Simulation summary

hybrid DFT (HSE06) gives Ca on Al's site next to a vacancy of N in wurtzite AlN (P63mc) (charge -1, spin 1/2, about C1 symmetry, nucleus: Ca with 4 N at 2.20 to 2.95 Å, part of the defect, 2.94 Å from the atom with the most spin) (remark: the isotropic part lacks core polarization) a principal ⁴³Ca hyperfine value (smallest in size) of -0.09 MHz, a principal ⁴³Ca hyperfine value (middle in size) of 1.65 MHz and a principal ⁴³Ca hyperfine value (largest in size) of -8.63 MHz.